DFT results

tetragonal V₇Mn [I4/mmm] by MACE-MPA-0 (machine-learned potential) => elastic stiffness c44 43.80 GPa, Poisson's ratio from the Hill-averaged bulk and shear moduli 0.368, polycrystalline longitudinal sound velocity 6.530 km/s, polycrystalline transverse sound velocity 2.980 km/s, Debye temperature from elastic constants 425.9 K
tetragonal Na₄SeO₅ [I4] by MACE-MPA-0 (machine-learned potential) => elastic stiffness c44 33.87 GPa, Poisson's ratio from the Hill-averaged bulk and shear moduli 0.248, polycrystalline longitudinal sound velocity 4.568 km/s, polycrystalline transverse sound velocity 2.644 km/s, Debye temperature from elastic constants 368.5 K
rhombohedral LaCdPO [R3̄m] by MACE-MPA-0 (machine-learned potential) => elastic stiffness c44 43.50 GPa, Poisson's ratio from the Hill-averaged bulk and shear moduli 0.312, polycrystalline longitudinal sound velocity 4.925 km/s, polycrystalline transverse sound velocity 2.574 km/s, Debye temperature from elastic constants 313.8 K
cubic Sc₃CrN [Pm3̄m] by DFT-HSE06 (remark: not the ground state) => elastic stiffness c44 81.67 GPa, largest atomic spin magnetic moment 4.479 Bohr magnetons, Poisson's ratio from the Hill-averaged bulk and shear moduli 0.218, polycrystalline longitudinal sound velocity 7.386 km/s, polycrystalline transverse sound velocity 4.436 km/s, Debye temperature from elastic constants 558.8 K
tetragonal Ag₂InGaS₄ [I4̄2m] by MACE-MPA-0 (machine-learned potential) => elastic stiffness c44 24.13 GPa, Poisson's ratio from the Hill-averaged bulk and shear moduli 0.350, polycrystalline longitudinal sound velocity 4.138 km/s, polycrystalline transverse sound velocity 1.986 km/s, Debye temperature from elastic constants 231.4 K
tetragonal HfFe₆Ir [P4/mmm] by SevenNet-0 (machine-learned potential) (remark: doubtful: it relaxed to a cell whose proportions differ from the given one's by over 8%) => elastic stiffness c44 66.06 GPa, Poisson's ratio from the Hill-averaged bulk and shear moduli 0.431, polycrystalline longitudinal sound velocity 4.584 km/s, polycrystalline transverse sound velocity 1.591 km/s, Debye temperature from elastic constants 229.1 K
tetragonal Ta₃Co₄Al [P4/mmm] by EAM (force field) => elastic stiffness c44 108.4 GPa, Poisson's ratio from the Hill-averaged bulk and shear moduli 0.396, polycrystalline longitudinal sound velocity 4.186 km/s, polycrystalline transverse sound velocity 1.735 km/s, Debye temperature from elastic constants 244.1 K
tetragonal NbTi₄Mo₅ [P4/mmm] by PET-OMat-S (machine-learned potential) => elastic stiffness c44 1.08 GPa, Poisson's ratio from the Hill-averaged bulk and shear moduli 0.475
trigonal MgCu₅S₅Se [P3m1] by SevenNet-l3i5 (machine-learned potential) => elastic stiffness c44 13.96 GPa, Poisson's ratio from the Hill-averaged bulk and shear moduli 0.404, polycrystalline longitudinal sound velocity 4.947 km/s, polycrystalline transverse sound velocity 1.984 km/s, Debye temperature from elastic constants 251.6 K
trigonal In₆P₂AsSb₃ [P3m1] by SevenNet-l3i5 (machine-learned potential) => elastic stiffness c44 15.27 GPa, Poisson's ratio from the Hill-averaged bulk and shear moduli 0.323, Vickers hardness H_V from an empirical formula 2.597 GPa, polycrystalline longitudinal sound velocity 3.572 km/s, polycrystalline transverse sound velocity 1.827 km/s, Debye temperature from elastic constants 192.0 K
trigonal Sc₂CF₂ [P3̄m1] by r2SCAN+rVV10 => elastic stiffness c44 84.69 GPa, polycrystalline transverse sound velocity 4.090 km/s, Debye temperature from elastic constants 585.3 K
Ni3Si [Pm-3m] by rev-vdW-DF2 => elastic stiffness c44 133.5 GPa, Poisson's ratio from the Hill-averaged bulk and shear moduli 0.291, polycrystalline longitudinal sound velocity 6.748 km/s, polycrystalline transverse sound velocity 3.666 km/s, Debye temperature from elastic constants 554.2 K
trigonal RbLiGeF₆ [P312] by SevenNet-l3i5 (machine-learned potential) => elastic stiffness c44 14.26 GPa, Poisson's ratio from the Hill-averaged bulk and shear moduli 0.290, polycrystalline longitudinal sound velocity 3.864 km/s, polycrystalline transverse sound velocity 2.102 km/s, Debye temperature from elastic constants 275.9 K
Ga7P2As3Sb2 [R3m] by PET-MAD-S 1.6+D3(BJ) (machine-learned potential) => elastic stiffness c44 35.39 GPa, Poisson's ratio from the Hill-averaged bulk and shear moduli 0.246, Vickers hardness H_V from an empirical formula 5.962 GPa, polycrystalline longitudinal sound velocity 4.757 km/s, polycrystalline transverse sound velocity 2.762 km/s, Debye temperature from elastic constants 319.3 K
tetragonal Fe₁₄MnCo [I4/mmm] by MACE-MPA-0 (machine-learned potential) => elastic stiffness c44 124.3 GPa, Poisson's ratio from the Hill-averaged bulk and shear moduli 0.284, polycrystalline longitudinal sound velocity 6.221 km/s, polycrystalline transverse sound velocity 3.417 km/s, Debye temperature from elastic constants 498.4 K
Fe3Pt12Al [P4/mmm] by PET-OMat-S (machine-learned potential) (remark: not the ground state) => elastic stiffness c44 98.79 GPa, Poisson's ratio from the Hill-averaged bulk and shear moduli 0.335, polycrystalline longitudinal sound velocity 4.190 km/s, polycrystalline transverse sound velocity 2.086 km/s, Debye temperature from elastic constants 283.1 K
cubic ordered LiCd₀.₅Mg₀.₅ [F4̄3m] by DFT-PBEsol => elastic stiffness c44 31.68 GPa, Poisson's ratio from the Hill-averaged bulk and shear moduli 0.281
tetragonal VMoFe [P4/nmm] by MACE-MPA-0 (machine-learned potential) => elastic stiffness c44 96.18 GPa, Poisson's ratio from the Hill-averaged bulk and shear moduli 0.331, polycrystalline longitudinal sound velocity 6.947 km/s, polycrystalline transverse sound velocity 3.493 km/s, Debye temperature from elastic constants 487.8 K
trigonal Cu₇Ag₂ [P3̄1m] by EAM (force field) => elastic stiffness c44 19.10 GPa, Poisson's ratio from the Hill-averaged bulk and shear moduli 0.423, polycrystalline longitudinal sound velocity 3.840 km/s, polycrystalline transverse sound velocity 1.405 km/s, Debye temperature from elastic constants 200.2 K
tetragonal BaZnGa₂Al [I4̄m2] by PET-MAD-S 1.6 (machine-learned potential) => elastic stiffness c44 50.26 GPa, Poisson's ratio from the Hill-averaged bulk and shear moduli 0.204, polycrystalline longitudinal sound velocity 4.273 km/s, polycrystalline transverse sound velocity 2.607 km/s, Debye temperature from elastic constants 305.2 K
tetragonal Nb₈Cu [I4/mmm] by PET-OMat-S (machine-learned potential) => elastic stiffness c44 34.53 GPa, Poisson's ratio from the Hill-averaged bulk and shear moduli 0.398, polycrystalline longitudinal sound velocity 5.114 km/s, polycrystalline transverse sound velocity 2.109 km/s, Debye temperature from elastic constants 272.5 K
rhombohedral Nb₅C₄N [R3̄m] by MACE-MPA-0 (machine-learned potential) => elastic stiffness c44 152.9 GPa, Poisson's ratio from the Hill-averaged bulk and shear moduli 0.314, polycrystalline longitudinal sound velocity 8.101 km/s, polycrystalline transverse sound velocity 4.216 km/s, Debye temperature from elastic constants 625.5 K
tetragonal K₅AgO₂Te [P4/mmm] by PET-MAD-S 1.6 (machine-learned potential) => elastic stiffness c44 5.88 GPa, Poisson's ratio from the Hill-averaged bulk and shear moduli 0.321, polycrystalline longitudinal sound velocity 3.614 km/s, polycrystalline transverse sound velocity 1.856 km/s, Debye temperature from elastic constants 200.0 K
tetragonal NiAg₄ [I4/mmm] by PET-OMat-S (machine-learned potential) => elastic stiffness c44 48.72 GPa, Poisson's ratio from the Hill-averaged bulk and shear moduli 0.378, polycrystalline longitudinal sound velocity 3.688 km/s, polycrystalline transverse sound velocity 1.631 km/s, Debye temperature from elastic constants 216.3 K
tetragonal La₂CrCo₃P₄ [P4̄m2] by MACE-MPA-0 (machine-learned potential) => elastic stiffness c44 80.87 GPa, Poisson's ratio from the Hill-averaged bulk and shear moduli 0.263, polycrystalline longitudinal sound velocity 5.720 km/s, polycrystalline transverse sound velocity 3.243 km/s, Debye temperature from elastic constants 430.1 K
tetragonal Ta₄Pt₅Pd [P4/mmm] by PET-MAD-S 1.6 (machine-learned potential) => elastic stiffness c44 111.6 GPa, Poisson's ratio from the Hill-averaged bulk and shear moduli 0.304, polycrystalline longitudinal sound velocity 4.331 km/s, polycrystalline transverse sound velocity 2.297 km/s, Debye temperature from elastic constants 303.6 K
rhombohedral GaAl₄AsSb₄ [R3m] by PET-OMAD-S (machine-learned potential) => elastic stiffness c44 25.87 GPa, Poisson's ratio from the Hill-averaged bulk and shear moduli 0.266, Vickers hardness H_V from an empirical formula 4.369 GPa, polycrystalline longitudinal sound velocity 4.539 km/s, polycrystalline transverse sound velocity 2.562 km/s, Debye temperature from elastic constants 279.9 K
Heusler Co₂FeIn [Fm3̄m] by HSEsol => elastic stiffness c44 95.69 GPa, largest atomic spin magnetic moment 3.318 Bohr magnetons, Poisson's ratio from the Hill-averaged bulk and shear moduli 0.151, polycrystalline longitudinal sound velocity 4.269 km/s, polycrystalline transverse sound velocity 2.738 km/s, Debye temperature from elastic constants 375.3 K
L12 ZrPt3 [Pm-3m] by DFT-r2SCAN => elastic stiffness c44 128.7 GPa, Poisson's ratio from the Hill-averaged bulk and shear moduli 0.299, polycrystalline longitudinal sound velocity 4.779 km/s, polycrystalline transverse sound velocity 2.561 km/s, Debye temperature from elastic constants 335.8 K
tetragonal ordered MnS₀.₅Se₀.₅ [I4₁/amd] by MACE-MPA-0 (machine-learned potential) (remark: not the ground state) => elastic stiffness c44 24.52 GPa, Poisson's ratio from the Hill-averaged bulk and shear moduli 0.263, polycrystalline longitudinal sound velocity 4.348 km/s, polycrystalline transverse sound velocity 2.467 km/s, Debye temperature from elastic constants 307.9 K
hexagonal La₆InPb₂ [P6̄2m] by PET-OMat-S (machine-learned potential) => elastic stiffness c44 18.22 GPa, Poisson's ratio from the Hill-averaged bulk and shear moduli 0.364, polycrystalline longitudinal sound velocity 2.674 km/s, polycrystalline transverse sound velocity 1.235 km/s, Debye temperature from elastic constants 127.0 K
trigonal GaAlAsSb [P3m1], on the lattice of GaAlPSb by PET-OMAD-S (machine-learned potential) => elastic stiffness c44 24.55 GPa, Poisson's ratio from the Hill-averaged bulk and shear moduli 0.320, polycrystalline longitudinal sound velocity 4.727 km/s, polycrystalline transverse sound velocity 2.435 km/s, Debye temperature from elastic constants 279.9 K